Calculated properties

RPBE//rev-vdW-DF2 run on reaction Al(dmap)Cl2* → Al(dmap)Cl* + Cl* on Al-terminated NiAl(100), dmap: 1-dimethylamino-2-propoxide finished: E_a from the adsorbed reactant = 0.04 eV, E_a,app (from the gas-phase reactant) = -0.98 eV
RPBE on rescaled r2SCAN geometries run on Al₃Ni₂ in No. 164, unsupported nanowire of diameter 0.66 nm with its axis along [21̄1̄0], made, 10 atoms per unit cell, composition Al₆Ni₄ (remark: not checked against measurements) finished: energy per atom relative to the bulk crystal at 0 K = 0.967 eV per atom, excess energy per unit nominal surface area at 0 K = 1.82 J/m^2
HSE06 run on Si₂N₂O in No. 36, C_{N}–C_{N}, charge state 0, total spin 1, approximate point group C1 finished: integrated spin density summed over all C sites = 1.63 electrons, integrated spin density summed over all N sites = 0.13 electrons, integrated spin density summed over all O sites = 0.12 electrons, integrated spin density summed over all Si sites = 0.12 electrons
PBEsol on HSE06 geometries run on HfSiO4 in I41/amd, B on Si's site next to Ti on Hf's site, charge 0, spin 1/2, about Cs symmetry, nucleus: Si with 4 O at 1.61 to 1.63 Å, 3.87 Å from the atom with the most spin (remark: a lower, rearranged state exists) finished: local spin population from Voronoi analysis = 0.000 electrons
B2GP-PLYP-D3(BJ)//ωB97X-D3(BJ) run on gas-phase dissociative ionization e⁻ + TaCl3(OiPr)2 → TaCl3(OiPr)⁺ + OiPr + 2 e⁻ (remark: not checked against measurements) finished: reaction threshold energy from thermochemistry at 0 K = 10.66 eV
HISS run on Mo vacancy near the interface of amorphous SiO₂ on monolayer MoS₂, 3.1 Å into the monolayer MoS2 from interface 1, at a site bonded to 6 S, Fermi level at the VBM of monolayer MoS2, against bcc Mo (remark: one site in one model; includes a wider rearrangement of the stack; the carrier is trapped on other atoms nearby; not converged with the cell's size; a hybrid's energy for a metal is a doubtful reference; not checked against measurements) finished: defect formation energy in charge state -3 = 12.87 eV
PBE0-D3(BJ)/SMD//B3LYP-D4 run on H₂F₃⁻-induced Si–O scission of Si(NH₂)₃-OSiH₃ (SiON cluster model) in water, 3 extra explicit H2O, [etchant] = 1 M, associative pathway (remark: this method missed its lab check; probably overstates the barrier, as another protonated group would leave first) finished: Gibbs free energy barrier at 25 °C (largest rise from the reactants or any preceding minimum, including off-path minima) = 83.8 kJ/mol, log10 of the reaction rate per bond in 1/s from the Eyring equation at 25 °C with 1 M etchant = -1.9
r2SCAN-D4/SMD//B3LYP-D4 run on the aqueous cleavage of the Ta-N bond of TaO(OH)2-NHTaO(OH)2 (a cluster model of the oxidised surface of a nitride of Ta) by H3PO4, 3 further explicit waters, etchant at 1 mol/L, a path on which the metal first binds the new group (remark: this method missed its lab check; another path, with a much lower barrier, may be taken instead; rough, as its top isn't a saddle; the metal has fewer neighbors than in many solids, so may react far more easily than its film; the metal may hold too few waters; ωB97M-V's barriers on metals are below measured ones; forms with a further bridge, which can be much lower, were left out) finished: largest free energy barrier at 25 °C measured from the reactants or any preceding minimum = 39.5 kJ/mol, log10 of the reaction rate per bond in 1/s from the Eyring equation at 25 °C with 1 M etchant = 5.9
harmonic transition-state theory on r2SCAN+rVV10//rev-vdW-DF2 run on CoH(PF₃)₄(ads) → Co(PF₃)₄(ads) + H(ads) on CoSi₂(110) with mixed Co/Si termination (remark: the same calculation in rev-vdW-DF2 missed its lab check on barriers) finished: lg(k_fwd/s⁻¹) at 200 °C = 7.5, lg(k_fwd/s⁻¹) at 300 °C = 8.5, lg(k_fwd/s⁻¹) at 400 °C = 9.2, log10 of the reverse rate constant in s⁻¹ at 300 °C, per site at unit coverages = 10.8, log10 of the reaction probability per incident gas molecule at 300 °C = -3.9
HSE06 on r2SCAN geometries run on amorphous mixed oxide of indium, gallium and zinc in the atomic proportions 3:1:1, In atom (neighbours O at 2.10, 2.15, 2.16, 2.20, 2.25 and 2.32 Å; nearest metal In at 3.14 Å; 4.61 Å from the defect) at an O vacancy holding one H (charge 0; as H on metal; the missing O was bonded to 1 In and 3 Zn; nearest metals Zn at 2.0 Å, Zn at 2.0 Å, In at 2.2 Å, Zn at 2.8 Å and In at 3.0 Å) (remark: not checked against measurements; a learned potential made the glass; it may ionize in a larger cell; this method's Ga and In couplings were 30 to 70% too small in two measured radicals; the isotropic part lacks core polarization; this form is never the stable one in HSE06) finished: isotropic ¹¹⁵In HFCC = 79.0 MHz, ¹¹⁵In HFCC (smallest-magnitude principal component) = 74.0 MHz, principal value of A(¹¹⁵In) with the second-largest magnitude = 75.0 MHz, ¹¹⁵In hyperfine coupling tensor principal component (largest in magnitude) = 87.0 MHz
PBEsol on r2SCAN geometries run on TiSi₂ in No. 63, nickel diffusing by the vacancy mechanism, substituting for Ti, with an Ti vacancy partner, cell setting a < c < b, rich conditions bounded by the elemental phases or by spontaneous vacancy formation, other compounds neglected (remark: the same calculation in r2SCAN missed its lab check; diffusion in real samples may be far faster) finished: E_a for diffusion, equilibrium c_v, Ti-rich = 6.47 eV, E_a for diffusion, equilibrium c_v, Si-rich = 4.45 eV
r2SCAN+rVV10 run on clean (010) surface of β-Ga₂O₃, surface O atom (bonded to 2 Ga, and to Hf of the adsorbate; 0.1 Å below the adsorbate-free surface's top heavy atom) beside the adsorbed product of the step Hf(NMe2)4 → Hf(NMe2)3* + NMe2*, surface concentration Γ = 0.73 nm⁻² (remark: the surface is metastable, as it has a lower form; the product may have lower forms) finished: min. O-Ga bond distance = 1.83 Å, maximum bond distance r_max(O–Ga) = 1.98 Å, O–Hf bond length to the adsorbate = 2.11 Å
G0W0@ωB97X-D3(BJ)//ωB97X-D3(BJ) run on gaseous SnF(NH2)3, name: triamidofluorotin finished: ionisation energy of occupied level 1, counted from the highest, degenerate levels grouped = 10.4 eV
r2SCAN run on a-Ga-Zn-O (cation ratio Ga:Zn = 1:1), 14 O atoms (those within 4 Å of the defect) at an O vacancy holding one H (charge -1; as H on metal; the missing O was bonded to 2 Ga and 2 Zn; nearest metals Ga at 1.1 Å, Ga at 1.7 Å, Zn at 2.3 Å, Zn at 2.4 Å and Zn at 3.5 Å) (remark: not checked against measurements; a learned potential made the glass; metals trap two of the electrons; without the cell's charged background, about 0.2 eV higher per unit of positive charge) finished: average initial-state O 1s BE shift vs. the same atoms in the defect-free cell = -0.01 eV
HSE06 run on GaN, Ir_{Ga} center, charge 0, spin 1, about Cs symmetry, nucleus: Ga with 4 N at 1.93 to 1.96 Å, 3.2 Å from the atom with the most spin finished: ⁶⁹Ga quadrupole coupling constant = 3.78 MHz, asymmetry parameter η = 0.21, local spin population from Voronoi analysis = 0.003 electrons, integrated s spin density inside the atomic PAW sphere = -0.001 electrons, atomic p spin population ρ_p (PAW sphere) = -0.001 electrons, integrated d spin density inside the atomic PAW sphere = 0.003 electrons
PBEsol (partly with r2SCAN force constants) + T-matrix run on 3C-SiC in No. 216, Fe_{C} center, uncharged defect, iron relaxed away from the ideal site, effectively an interstitial with an adjacent vacancy (remark: not checked against measurements; from a small supercell, whose images affect the defect strongly; rough, as a distortion around the defect is nearly unstable) finished: lowest resonance frequency of phonon scattering from scattering phase shifts, sharp and broad resonances alike = 2.5 THz
RPBE//rev-vdW-DF2 run on dissociation of adsorbed N₂O into adsorbed N₂ and O on O-precovered Ir(111) (9.7 O atoms per nm²), periodic surface cell of 1.03 square nanometres (remark: the layer rearranges into a higher form than its reference, and a lower one may exist; the search may have missed a lower arrangement of the layer; the reactant is unbound in this method, so this means little) finished: E_a from the adsorbed reactant = 1.38 eV
HSE06 on r2SCAN geometries run on InP:N (F-43m, [N] = 1.2×10²¹ cm⁻³, 6.25% of the P sublattice), periodically arranged neutral impurities, cell dimensions from r2SCAN+rVV10 for the undoped crystal, no spin-orbit interaction (remark: not checked against measurements) finished: number of mobile carriers per dopant in the bands of the host = 0.00, computed host E_g without dopants = 1.393 eV, computed doped-supercell band gap (filled to empty bands, sampled k-points) = 0.869 eV
r2SCAN+rVV10 run on Q³ α-cristobalite SiO₂(101) surface (4.9 SiOH nm⁻²), band of the antisymmetric La-O stretch of OH bonded to La (one mode per cell) at the reacting site before the step La-O-H* + Hf(NMe2)4 → La-O-Hf(NMe2)3* + HNMe2 (earlier: LaCp3 binds at O-H and loses Cp as CpH, then H2O replaces the grafted group's Cp with OH, releasing CpH (twice)), slab model with a cell area of 1.6 nm² (remark: other bonds also changed, which the equation doesn't show) finished: average length of the stretching bonds = 2.226 Å, Cartesian interatomic force constant along the bond = 9.8 eV/Å²
RPBE//rev-vdW-DF2 run on Ta(CH₃)₂(NH)Cl* → Ta(CH₃)₂Cl* + NH* on TaN(101̄1) (ε phase, N-term.) finished: E_a from the adsorbed reactant = 1.04 eV
LAK on r2SCAN geometries run on amorphous Ga-Zn oxide (Ga:Zn = 1:2), Zn atom (bonded to 4 O; 3.52 Å from the defect) at an O vacancy holding two H (charge +2; as one H on metal and a hydroxyl; the missing O was bonded to 1 Ga and 3 Zn; nearest metals Ga at 1.7 Å, Zn at 2.1 Å, Zn at 2.3 Å, Zn at 2.9 Å and Ga at 3.4 Å) (remark: such values missed their lab check; a learned potential made the glass) finished: nuclear quadrupole coupling constant C_Q of ⁶⁷Zn = -27.0 MHz
PBEsol run on Ni in No. 225, unsupported nanowire of diameter 0.59 nm with its axis along [100], made, 9 atoms in one repeat length finished: highest atom-resolved magnetic moment = 0.81 Bohr magnetons, minimum atomic magnetic moment m_min (negative when opposite to the largest moment) = 0.70 Bohr magnetons, sum of local magnetic moments per 9-atom cell = 6.82 Bohr magnetons
optB88-vdW//rev-vdW-DF2 run on the reaction BH3* → BH2* + H* on Ru(0001) precovered with 6.9 Cl per nm², 1.02 nm² cell (remark: not checked against measurements) finished: energy change of the surface reaction, each species adsorbed on its own = -0.26 eV
r2SCAN run on wurtzite BeO in P63mc, Pt on Be's site (remark: the spin is unsure) finished: unpaired-spin count for q = +3 = 1, unpaired-spin count for q = +1 = 1, unpaired-spin count for q = -1 = 1, unpaired-spin count for q = -2 = 0.0, unpaired-spin count for q = -4 = 0.0, Pt local moment for q = +3 (PAW sphere) = 0.43 Bohr magnetons
r2SCAN run on WC in No. 187, indium diffusing by the vacancy mechanism, substitutional on the W site, paired with V_W (remark: not checked against measurements) finished: solute–vacancy binding energy (positive = attractive) = 0.85 eV
CCSD(T) with measured sublimation enthalpies run on reaction WH2Cp2(g) + 10 H2O(g) → W(s) + 10 CO(g) + 16 H2(g) finished: Δ_rH(298 K) = 10.73 eV
r2SCAN run on single O atom inserted into amorphous Ti₄₇N₃₃O₂₀, most stable site in one supercell, with Ti atoms at 1.88, 1.92, 2.02 and 2.09 Å (remark: a learned potential made the glass) finished: lowest of the three O vibrational frequencies with host atoms fixed = 396 cm-1, vibrational wavenumber of O in the frozen host (intermediate of three modes) = 497 cm-1, O vibrational frequency (frozen host, highest of three modes) = 663 cm-1
optB88-vdW//rev-vdW-DF2 run on the reaction CHCCCH* → 2 CHC* on Rh(100) (remark: not checked against measurements) finished: energy change of the surface reaction, each species adsorbed on its own = -0.21 eV
r2SCAN+rVV10 run on polar Pca2₁ phase of HfO₂ with 6.25 cat.% Y and 6.25 cat.% Ta, ε = 0% (biaxial), (001) film, Hf₂₈Y₂Ta₂O₆₄ SQS supercell, uniform P reversal along the tetragonal-mediated path finished: transition-state volume per cation = 33.35 Å³, computed bandgap energy (at the transition state) = 4.42 eV
ωB97X-D3(BJ) run on the reactant complex of the gas-phase ligand exchange TaH(CH3)2Cl2 + AlH3 → TaH2(CH3)Cl2 + AlH2(CH3), singlet finished: aluminum–carbon distance for the bond that the reaction forms = 3.18 Å, Mayer bond order of the Al–C bond formed in the reaction = 0.03
HSE06 ΔSCF on r2SCAN geometries run on a-In-Zn-O (cation ratio In:Zn = 5:1), In atom (with a share of the trapped electrons; neighbours O at 2.12, 2.13, 2.23 and 2.34 Å; nearest metal In at 2.90 Å; 1.53 Å from the defect) at an O vacancy (charge 0; the missing O was bonded to 3 In; nearest metals In at 1.5 Å, In at 1.9 Å, In at 2.7 Å, In at 2.8 Å and Zn at 2.9 Å) (remark: not checked against measurements; a learned potential made the glass) finished: In 3d core-level binding energy shift relative to the In average in the defect-free film = 0.19 eV
r2SCAN+rVV10 run on Ti-substituted Pca2₁ HfO₂, 12.5% of cation sites, (111) film under 0% biaxial strain, one quasirandom Hf₂₈Ti₄O₆₄ supercell, lowest of the unconstrained polarization-reversal paths found, 32 f.u. reversed (remark: not checked against measurements; the saddle is unconfirmed) finished: barrier height for polarization switching = 48.1 meV per formula unit